{"formula": "orthorhombic GaHgZnV", "sg": "Pmmm, orthorhombic", "xc": "DFT-LDA", "density of states N(E) averaged over approximately EF ± 0.4 eV [states/eV per atom]": 0.676}
{"formula": "cubic Ni4PtNb", "sg": "F-43m, cubic", "xc": "r2SCAN meta-GGA", "density ρ [g cm⁻³]": 11.91, "average nearest-neighbor distance ⟨dNN⟩ [Å]": 2.477, "unit-cell edge length a [Å]": 6.630, "average bond length from Ni to its 6 closest atoms [Å]": 2.344}
{"formula": "orthorhombic WMnAl2O8", "sg": "Cmmm, orthorhombic", "xc": "HISS", "directionally averaged hole effective mass (harmonic mean) [m_0]": 1.599, "largest on-site spin moment [μB]": 2.770}
{"formula": "(100)-oriented tetragonal ZnSrAsF surface", "sg": "P4/nmm, tetragonal", "case": "8.1 Å film", "xc": "vdW-DF-C09", "electron affinity χ [eV]": 2.30}
{"formula": "(100)-oriented orthorhombic CuY2Se surface", "sg": "Cmcm, orthorhombic", "case": "7.7 Å film", "xc": "r²SCAN+D3(BJ)", "work function [eV]": 2.83}
{"formula": "(100)-oriented orthorhombic CuAu2Ca2 surface", "sg": "Immm, orthorhombic", "case": "4.2 Å film", "xc": "DFT (PBEsol)", "surface energy γ [J m⁻²]": 0.98}
{"formula": "orthorhombic TaZrHf2Si2", "sg": "Fmm2, orthorhombic", "case": "Nb atom occupying a Hf lattice site (Nb_{Hf}), 1 in 12", "xc": "r²SCAN+SOC", "remark": "doubtful: it includes the strain energy of another functional's geometry", "energy of substitution [eV]": 0.29}
{"formula": "monoclinic WSrO4", "sg": "C2/c, monoclinic", "case": "Al atom occupying a W lattice site (Al_{W}), 1 in 4", "xc": "DFT (PBEsol)", "remark": "doubtful: it relaxed to a cell whose proportions differ from the given one's by over 8%", "total magnetization of the cell [μB]": 3, "largest on-site spin moment [μB]": 0.546}
{"formula": "monoclinic ZnBa2NAs", "sg": "P2_1/m, monoclinic", "case": "Al atom occupying a Zn lattice site (Al_{Zn}), 1 in 8", "xc": "r²SCAN+D3(BJ)", "remark": "doubtful", "total magnetization of the cell [μB]": 0.246, "largest on-site spin moment [μB]": 0.006}
{"formula": "MgScIr4Ga2", "sg": "P4/mmm", "case": "neutral Mg vacancy, 32-atom cell, from the pure elements", "xc": "SevenNet-l3i5 (machine-learned potential)", "formation energy [eV]": 2.28}
{"formula": "(100)-oriented tetragonal Al4CoRu3 surface", "sg": "I4/mmm, tetragonal", "case": "4.2 Å film", "xc": "DFT (PBEsol)", "surface energy γ [J m⁻²]": 2.59}
{"formula": "tetragonal Al4NiCuRh6", "sg": "I4/mmm, tetragonal", "xc": "TM", "remark": "doubtful: it includes the strain energy of another functional's geometry", "formation energy from the elements [eV/atom]": -0.70}
{"formula": "Hf2CrSi2", "sg": "P4/mbm", "xc": "DFT-LDA", "density of states N(E) averaged over approximately EF ± 0.4 eV [states/eV per atom]": 0.576}
{"formula": "SrHOBr", "sg": "C2/m", "case": "N substituting for O, 1 in 8", "xc": "DFT (PBEsol)", "total magnetization of the cell [μB]": 1, "largest on-site spin moment [μB]": 0.281}
{"formula": "AgZnInSe3", "sg": "Cm", "case": "(010) surface, 6.2 Å film", "xc": "optB88-vdW", "calculated bandgap [eV]": 1.15}
{"formula": "rhombohedral Al2GaBAs4", "sg": "R3m, rhombohedral", "case": "Sn atom occupying a Ga lattice site (Sn_{Ga}), 1 in 4", "xc": "DFT-LDA", "remark": "doubtful: it includes the strain energy of another functional's geometry", "energy of substitution [eV]": 1.49}